DFT results

We ran r2SCAN+rVV10 on Ba3Sn2 (103) (space group P43212) and found that its surface energy is 0.7 J/m2. When WTc2Si (211) (space group Fm-3m) is calculated with r²SCAN, the surface energy is 3.0 J/m2. We ran r2SCAN+rVV10 on the (010) surface of Bi4TeS5 (space group Cm) and found that its surface energy is 0.5 J/m2. When CaCo3Si2 (130) (space group Imma) is calculated with r²SCAN, the surface energy is 1.9 J/m2. When Pt3Sn2OsTe6 (0001) (space group P-3m1) is calculated with r2SCAN+rVV10, the surface energy is 0.4 J/m2. When ScNbNi2Sn2 (213) (space group I-42d) (non-spin-polarized) is calculated with r²SCAN (remark: may be polar), the surface energy is 2.1 J/m2. We ran r²SCAN on Y3In5 (001) (space group Cmcm) and found that its surface energy is 1.0 J/m2. We ran r2SCAN+U on K2Mn3F8 (31-1) (space group C2/m) and found that its surface energy is 0.3 J/m2. We ran r²SCAN on the (221) surface of gamma′-Ni3Al (space group Pm-3m) and found that its surface energy is 2.4 J/m2. When the (112) surface of LaSeS (space group P21/c) is calculated with r²SCAN, the surface energy is 0.6 J/m2. We ran r2SCAN+rVV10 on the (110) surface of Ga5As3Te3 (space group Cm) (remark: may be polar) and found that its surface energy is 0.7 J/m2. We ran r²SCAN on Fe7Ni2 (01-11) (space group P-3m1) and found that its surface energy is 2.5 J/m2. When Mn2V3O8 (10-13) (space group P63mc) is calculated with r²SCAN (remark: may be polar), the surface energy is 1.1 J/m2. When HgZn15Si8O40 (11-1) (space group P1) is calculated with r²SCAN (remark: may be polar), the surface energy is 1.0 J/m2. We ran r2SCAN+rVV10 on Li8As2Se (10-14) (space group R-3m) and found that its surface energy is 0.7 J/m2. We ran r²SCAN on BiCu3Ni4O12 (110) (space group Im-3) and found that its surface energy is 1.2 J/m2. When the (110) surface of Gd2Os (space group Fm-3m) is calculated with r2SCAN+rVV10, the surface energy is 1.4 J/m2. When La5Ge3N (110) (space group Pnma) is calculated with r2SCAN+rVV10, the surface energy is 1.1 J/m2. When BaCa3Ti8F40 (120) (space group Cm) is calculated with r²SCAN, the surface energy is 0.2 J/m2. When the (0001) surface of Ti2CdN (space group P63/mmc) is calculated with r²SCAN, the surface energy is 1.7 J/m2. We ran r²SCAN on the (101) surface of Ti4V3Mn5 (space group Amm2) and found that its surface energy is 2.4 J/m2. When ScSb15Br48 (20-1) (space group Cm) is calculated with r2SCAN+rVV10, the surface energy is 0.1 J/m2. When InAl2As3 (021) (space group Cc) is calculated with r2SCAN+rVV10, the surface energy is 1.1 J/m2. We ran r²SCAN on MgB (130) (space group Cmcm) and found that its surface energy is 0.9 J/m2. We ran r²SCAN on Ir4Al13 (11-1) (space group C2/m) and found that its surface energy is 1.3 J/m2. We ran r²SCAN on the (30-1) surface of Be2Ge2AsP3 (space group C2) and found that its surface energy is 1.1 J/m2. We ran r2SCAN+rVV10 on Zr2Au3 (110) (space group P4/nmm) and found that its surface energy is 1.6 J/m2. When Heusler Ir2MnGa (111) is calculated with r²SCAN, the surface energy is 2.5 J/m2. We ran r²SCAN on TmCu2Ge2 (112) (space group I4/mmm) and found that its surface energy is 1.3 J/m2. We ran r²SCAN on β-mercuric chromate (112) (non-spin-polarized) and found that its surface energy is 0.2 J/m2. When Th2Cu2Sn (110) (space group P4/mbm) is calculated with r²SCAN, the surface energy is 1.3 J/m2. When In2SiTe6 (10-1) (space group C2/c) (another termination) is calculated with r²SCAN (remark: perhaps lowered by a distortion), the surface energy is 0.1 J/m2.